Simulation summary

[HSE06 hybrid DFT] diamond cubic Si (space group Fd-3m), Al on Si's site next to interstitial Co, charge 0, spin 1, about C3v symmetry, nucleus: Si with 4 Si at 2.35 to 2.36 Å, 4.48 Å from the atom with the most spin, mean of 6 alike (remark: the isotropic part lacks core polarization): isotropic ²⁹Si hyperfine coupling a = -4.71 MHz, axial ²⁹Si hyperfine coupling b (A∥ = a + 2b) = -0.47 MHz
[PBEsol on HSE06 geometries] zincblende silicon carbide, B replacing C, 3C polytype, charge 0, spin 1/2, about C1 symmetry, nucleus: Si with 3 C at 1.88 to 1.91 Å and 1 B at 1.93 Å, 1.93 Å from the atom with the most spin (remark: the isotropic part lacks core polarization): isotropic ²⁹Si hyperfine coupling a = 6.66 MHz, axial ²⁹Si hyperfine coupling b (A∥ = a + 2b) = -2.44 MHz